First-principles data

## Sn₃GeSi₂N₈ (space group No. 6), uniaxial [010] strain of +1.5%
PET-OMat-S (machine-learned potential) results
strain energy: 2.808 meV per atom
axial stress under uniaxial loading (tensile positive): 4.203 GPa

## delta-MgB₂H₈, biaxially strained by -0.5% in the (100) plane
GGA-PBEsol results
strain energy: 0.051 meV per atom
average in-plane normal stress (+ tensile, − compressive): -0.191 GPa

## HfZrS2TeSe (space group Pm), -1.2% biaxial strain in the (001) plane
PBE+D3(BJ) results
strain energy: 3.022 meV per atom
average in-plane normal stress (+ tensile, − compressive): -1.394 GPa

## Lu2S3 (space group R-3c), +2% uniaxial strain along [11-20]
SevenNet-0 (machine-learned potential) results
strain energy: 1.918 meV per atom
axial stress under uniaxial loading (tensile positive): 1.323 GPa

## GaAlO₃ (space group No. 161), biaxially strained by +1.5% in the (0001) plane
PET-OMat-S+D3(BJ) (machine-learned potential) results
strain energy: 6.173 meV per atom
average in-plane normal stress (+ tensile, − compressive): 7.062 GPa

## BN, sheet, +3% biaxial strain in its plane
non-SCC DFTB+LJ (tight binding) results
strain energy: 51.75 meV per atom
mean normal membrane stress (tension positive): 9.137 N/m

## Li4Ag2ZnGe (space group R3m), -0.75% uniaxial strain along [0001]
SevenNet-0 (machine-learned potential) results
strain energy: 0.183 meV per atom
axial stress under uniaxial loading (tensile positive): -0.505 GPa

## lead(II) selenide, nanosheet, -0.5% in-plane uniaxial strain perpendicular to the shortest lattice vector
GFN1-xTB (tight binding) results
strain energy: 0.124 meV per atom
uniaxial stress as force per unit width (positive for tension): -0.187 N/m

## Fe3Co2Pt (space group P4/mmm), -0.75% biaxial strain in the (001) plane
GGA-PBEsol results
remark: doubtful
strain energy: 0.610 meV per atom

## NiCo₂SiGe (space group No. 187), biaxially strained by -1.5% in the (0001) plane
SevenNet-l3i5 (machine-learned potential) results
strain energy: 4.586 meV per atom
average in-plane normal stress (+ tensile, − compressive): -4.073 GPa

## alpha-gallium(III) oxide, biaxially strained by +1% in the (0001) plane
PET-OMAD-S (machine-learned potential) results
strain energy: 2.602 meV per atom
average in-plane normal stress (+ tensile, − compressive): 4.259 GPa

## Mg₂GeSiN₄ (space group No. 7), uniaxial [001] strain of -1.5%
SevenNet-l3i5 (machine-learned potential) results
strain energy: 1.723 meV per atom
axial stress under uniaxial loading (tensile positive): -3.181 GPa